First-principles data

crystal  symmetry  case  theory  remark  result
hydroxylated α-cristobalite SiO₂(101) (single silanols, 4.9 OH/nm²)  -  reaction O-Ta(NMe2)4* + OH → O-Ta(NMe2)3(NMeCH2)* + H2O (hydrogen abstraction by a radical; following O-H* + Ta(NMe2)5 → O-Ta(NMe2)4* + HNMe2; the grafted Ta is bonded to one O of the surface), calculated in a cell of 1.63 square nanometers  HSE06-D3(BJ)//r²SCAN+rVV10  not checked against measurements  ΔE_rxn (separated reactants → separated products) -1.39 eV; reaction energy ΔEr before product desorption, referenced to the separated reactants -1.61 eV; desorption energy E_des of the gaseous product 0.23 eV
beta-Ga₂O₃  -  Ti_Ga-N_O, charge 0, on the O site with 3 Ga at 1.84 to 1.94 Å and the Ga site with 6 O at 1.94 to 2.07 Å, atom: N with 1 Ti at 1.80 Å and 2 Ga at 1.85 Å, part of the defect  DFT (r2SCAN)  -  net Bader charge on N in the ground state -1.47 e
bare TiC(100)  -  etch step CF4(g) → CF3 (near the surface, with no covalent bond to it) + F (on 1 Ti) (CF4 breaking its C-F bond), 1.21 nm² cell  r²SCAN+rVV10  not checked against measurements  Ea from the adsorbed state 1.74 eV; transition state energy with respect to the separated reactants 1.46 eV; transition-state energy relative to the final state, ETS − EFS 0.46 eV; overall energy barrier (largest energy rise from any state to any later state) 1.74 eV
amorphous In-Zn mixed oxide with a molar In-to-Zn ratio of 5:1  -  defect-free  HSE06 ΔSCF on r²SCAN geometries  such values missed their lab check; a learned potential made the glass  change in the mean O 1s − In 3d binding-energy difference relative to crystalline In₂O₃, mean over 7 quenched samples -0.16 eV; shift of the mean BE(O 1s) − BE(In 3d) versus crystalline In₂O₃, minimum over 7 quenched samples -0.20 eV; Δ⟨BE(O 1s) − BE(In 3d)⟩ vs crystalline In₂O₃, max over 7 quenched samples -0.11 eV; 1σ variation of the shift in mean ΔBE(O 1s − In 3d) across 7 quenched models 0.03 eV; change in the mean O 1s − Zn 2p binding-energy difference relative to crystalline ZnO, mean over 7 quenched samples -0.49 eV; shift of the mean BE(O 1s) − BE(Zn 2p) versus crystalline ZnO, minimum over 7 quenched samples -0.60 eV
amorphous In-Ga-Zn-O (In:Ga:Zn = 5:1:6)  -  In atom (bonded to 6 O; 2.83 Å from the defect) at interstitial H (charge -1; as a hydroxyl; nearest metals Zn at 2.6 Å, In at 2.7 Å, Ga at 2.8 Å, Zn at 2.8 Å and In at 2.8 Å)  DFT (r2SCAN)  such values missed their lab check, which had only other elements; a learned potential made the glass; it may ionize in a larger cell; metals trap two of the electrons, and in HSE06 such forms are almost never as stable as charge +1  ¹¹⁵In quadrupolar coupling constant C_Q 204 MHz; quadrupole asymmetry parameter η 0.86
2H-WS2  P63/mmc  Ta on W's site next to a vacancy of W, 2H polytype, at the measured lattice, charge -1  DFT (r2SCAN)  such values missed their lab check, which had only other elements  initial-state S 2p core-level binding energy shift relative to the pristine crystal, averaged over 2 atoms at 3.7 Å from the defect center (higher value of 2 inequivalent site types at that distance) -0.66 eV; mean W 4f BE shift vs. defect-free bulk in the initial-state approximation (2 atoms 4.2 Å from the defect centre, lower-valued of 2 groups at this distance) -0.42 eV; initial-state W 4f core-level binding energy shift relative to the pristine crystal, averaged over 2 atoms at 4.2 Å from the defect center (higher value of 2 inequivalent site types at that distance) -0.10 eV; initial-state W 4f BE shift vs. pristine bulk (one atom, 4.7 Å from defect center) -0.11 eV
entrance complex for the Ta(CH₂)(CH₃)₂Cl₂ + H₂ abstraction channel of the gas-phase H + Ta(CH₃)₃Cl₂ reaction  -  spin doublet  PBE0-D3(BJ)//ωB97X-D3(BJ)  not checked against measurements  enthalpy minus the summed enthalpies of the isolated reactants, all at 298 K -1.4 kJ mol⁻¹
bixbyite In₂O₃  Ia3̄  Os_In, charge +2, spin 3/2, on the In site with 6 O at a mean 2.18 Å, about S6 symmetry, nucleus: O with 4 In at 2.10 to 2.26 Å, 4.05 Å from the atom with the most spin, mean of 6 alike  r²SCAN on HSE06 geometries  in a test radical the isotropic part was over 25% off the all-electron value  ¹⁷O isotropic hyperfine coupling constant -3.28 MHz; anisotropic part b of the ¹⁷O hyperfine interaction (A∥ = a_iso + 2b) -0.64 MHz
wurtzite Al₀.₆₇Sc₀.₃₃N(0001) capacitor with short-circuited Pt(111) electrodes  -  8 cation planes thick, ordered alloy with zigzag chains of the rarer cation, fcc Pt strained to fit the film, abrupt single-domain model, with Ti in place of the metal of the electrode's first plane at its top interface  r²SCAN+rVV10  not checked against measurements; an electrode reconstructed  polarisation-induced change in mean electron barrier Δφn (both interfaces, up state minus down state) -0.13 eV; energy difference between polarization states (up minus down) 2.85 J m-2; top-electrode voltage at which both polarization states are equally stable (to first order) -1.31 V
amorphous InGaZnO4 of low density (5.24 g/cm³)  -  O atom (bonded to 2 In and 1 Ga; 2.60 Å from the defect) at an O vacancy with one H 2.5 Å away (charge -1; as H on metal; the missing O was bonded to 1 In and 2 Zn; the metals nearest to the vacant site are Zn at 1.2 Å, In at 1.9 Å, Zn at 2.8 Å, Ga at 3.1 Å and Ga at 3.4 Å)  DFT (r2SCAN)  such values missed their lab check; a learned potential made the glass; metals trap two of the electrons, and in HSE06 such forms are almost never as stable as charge +1  ¹⁷O QCC (C_Q) 3.94 MHz; quadrupole asymmetry parameter η 0.75
amorphous In-Zn mixed oxide with a molar In-to-Zn ratio of 1:3  -  O atom (bonded to 4 Zn; 3.18 Å from the defect) at an O vacancy with one H 3.9 Å away (charge -1; as H on metal; the missing O was bonded to 1 In and 3 Zn; the metals nearest to the vacant site are Zn at 1.5 Å, Zn at 1.7 Å, Zn at 1.8 Å, Zn at 2.6 Å and Zn at 2.9 Å)  HSE06 on r²SCAN geometries  such values missed their lab check; a learned potential made the glass; metals trap two of the electrons, and in HSE06 such forms are almost never as stable as charge +1  ¹⁷O QCC (C_Q) 2.07 MHz
wurtzite AlN  -  v_N-Si_Al, charge -3, spin 1/2, about Cs symmetry, nucleus: Si with 3 Al at 2.32 to 2.35 Å and 2 N at 2.65 to 2.66 Å, part of the defect and with the most spin  DD-PBE0 on HSE06 geometries  the isotropic part lacks core polarization  A_iso(²⁹Si) -901 MHz; b(²⁹Si) (A∥ = a + 2b) -30.0 MHz
calcium and tungsten co-doped ZrO₂, monoclinic P21/c polymorph, 3.12% and 3.12% of cation sites respectively  -  stress-free, Zr₃₀CaWO₆₄ SQS supercell, one configuration  DFT (LDA)  not checked against measurements  smallest pseudocubic lattice constant 5.086 Å; length of the middle pseudocubic axis 5.183 Å; longest pseudocubic lattice parameter 5.231 Å
gas-phase dissociation SePhCl⁺ → SePh⁺ + Cl  -  -  ωB97M-V//ωB97X-D3(BJ)  not checked against measurements  energy change on dissociation at 0 K 2.55 eV
diamond (C)  -  S_C-N_C, charge 0, spin 1/2, about Cs symmetry, nucleus: C with 4 C at 1.53 to 1.58 Å, 2.95 Å from the atom with the most spin, mean of 2 alike  PBEsol on HSE06 geometries  this charge is never the stable one  A_iso(¹³C) 55.1 MHz; ¹³C anisotropic hyperfine parameter b (A∥ = a + 2b) 0.80 MHz; net spin within the atom's Voronoi cell 0.013 electrons
ordered Ga₀.₇₅Al₀.₂₅P  P4̄3m  Ru_Al, ordered phase of the alloy  r²SCAN with HSE06 band edges  less sure for a partly filled d or f shell; a charge may not be stable  (−2/−1) thermodynamic transition level above the valence band edge 1.99 eV; (−2/−1) thermodynamic transition level below the conduction band edge 0.30 eV
zinc-blende ZnS(110) slab bearing two intact H₂S, one SH and one H for every three surface Zn atoms  -  band of the S-H stretch of weakly hydrogen-bonded SH2 bonded to Zn (the 3rd highest in wavenumber of 3 such; 2 modes per cell) at the reacting site before the step S-H* + SiMe3(NMe2) → S-SiMe3* + HNMe2, cell covering 1.2 square nanometres  DFT (PBEsol)  -  ω_harm (intensity-weighted mean) 2179 1/cm
ordered Ga₀.₂₅Al₀.₇₅P  P4̄3m  Zr_Al, ordered phase of the alloy  r²SCAN with HSE06 band edges + a polaron self-interaction correction  less sure for a partly filled d or f shell; this method missed its lab check  (0/+1) thermodynamic transition level above the valence band edge 1.54 eV; (0/+1) thermodynamic transition level below the conduction band edge 0.76 eV
amorphous In-Ga-Zn-O (In:Ga:Zn = 1:4:1)  -  O atom (bonded to 2 Ga and 1 Zn; 2.93 Å from the defect) at interstitial H (charge -1; as H on metal; nearest metals In at 1.7 Å, Ga at 2.6 Å, In at 2.7 Å, Ga at 2.8 Å and Zn at 2.8 Å)  HSE06 on r²SCAN geometries  such values missed their lab check; a learned potential made the glass; usually not the lowest form at this charge  ¹⁷O QCC (C_Q) 6.31 MHz
Mo  Im3̄m  ordered Ca-for-Mo substitution (1 per 16 Mo sites), neutral Mo₁₅Ca supercell, space group Pm-3m  RPBE  -  average lattice parameter a referred to the host unit cell 3.201 Å
hydroxylated (0001) surface of hexagonal La₂O₃ with 10.0 OH groups per square nanometer  -  band of the bend of OH bonded to three La (mixed with the bend of OH bonded to two La; the 2nd highest in wavenumber of 3 such; 2 modes per cell) at the reacting site before the step O-H* + MoO2Cl2 → O-MoO2Cl* + HCl, cell covering 1.2 square nanometres  DFT (PBEsol)  not checked against measurements; one of several forms of this termination  IR intensity per cell with the field normal to the surface 49 km/mol
elementary step Hf(NH₃)Br₂* → HfBr₂* + NH₃* on HfN(100) with mixed Hf/N termination  -  -  r²SCAN+rVV10//rev-vdW-DF2  this method puts whole depositions too far uphill  reaction energy relative to isolated adsorbed species, without coadsorbate interactions -0.06 eV
m-HfO₂(001) on a-SiO₂  -  O atom (bonded to 4 Hf at 2.10 to 2.24 Å; 3.1 Å from the defect's centre; 2.6 Å into the monoclinic HfO2 from the interface) at an O vacancy (charge +2; 0.8 Å into the monoclinic HfO2 from the interface) in a stack  hybrid DFT (HSE06)  one small model of the interface  ground-state IAO charge of O -0.79 e
MgZnO₂:Zr (Pmc2₁, No. 26) with Zr substituting for 3.12% of the Mg (6.6×10²⁰ cm⁻³)  -  periodically doped ordered alloy, neutral impurities, r2SCAN cell parameters from before doping, excluding SOC  DFT (r2SCAN)  the same calculation in HSE06 missed its lab check  absorption-edge blueshift of the pristine host in the rigid-band approximation (RBA) at equivalent electron doping 1.109 eV; electron optical mass (pristine host, rigid-band model, same carrier concentration) 0.506 mₑ; unscreened Drude plasma frequency of the pure host with equivalent rigid-band electron doping 1.90 eV